* Mg₈Si₃Ge [Pm-3m]: DFT-r2SCAN reciprocal of the direction-averaged inverse hole effective mass 0.240 m_0, shear modulus (VRH average) 50.83 GPa, modulus of elasticity (Hill average) 118.0 GPa, maximum phonon frequency at Γ (simulation cell) 341.9 1/cm, mixing energy relative to Mg₂Si and Mg₂Ge in the Fm-3m structure -0.009 meV/atom, Poisson's ratio νH in the Hill approximation 0.161
* ZnSiPAs [Cc]: DFT-PBEsol reciprocal of the direction-averaged inverse hole effective mass 0.210 m_0
* AgSbBr₄ [P2/m]: PBE+D3(BJ) (remark: doubtful) reciprocal of the direction-averaged inverse hole effective mass 1.470 m_0
* SnGe₂SiO₈ [Pm]: DFT-PBEsol reciprocal of the direction-averaged inverse hole effective mass 1.345 m_0, shear modulus (VRH average) 129.0 GPa, modulus of elasticity (Hill average) 326.9 GPa, Poisson's ratio νH in the Hill approximation 0.267, longitudinal wave velocity of the polycrystalline aggregate 8.222 km s⁻¹, transverse elastic wave velocity in the polycrystal 4.637 km s⁻¹